DFT results

BaTa2Se3S3 (Cm) was studied in vdW-DF3-opt1 (remark: doubtful: it includes the strain energy of another functional's geometry), where its ΔH_mix relative to BaTa₂S₆ (C2/m) and BaTa₂Se₆ (C2/m) equals -15.66 meV per atom.

Within DFT-LDA, monoclinic BaTa₂Se₂S₄ (Cm, monoclinic) (remark: doubtful: it includes the strain energy of another functional's geometry) is found to have a ΔH_mix relative to BaTa₂S₆ (C2/m) and BaTa₂Se₆ (C2/m) of -13.44 meV per atom.